Computed values

| compound | case | method | remark | shortest O–O bond [Å] | longest O–O bond length [Å] | vertical position with respect to the top non-H surface atom prior to adsorption [Å] |
|---|---|---|---|---|---|---|
| hydroxylated α-cristobalite SiO2(101) (single silanols, 4.9 OH/nm²) | O atom (in C4H12NO3Si; bonded to 2 O) of the adsorbed product of the step O-SiMe2(NMe2)* + O3 → O-SiMe(NMe2)(OOOMe)* (earlier: SiMe2(NMe2)2 binds at O-H and loses NMe2 as HNMe2), areal coverage of 0.61 per square nanometer | r²SCAN+rVV10 | the product may have lower forms | 1.39 | 1.51 | 2.8 |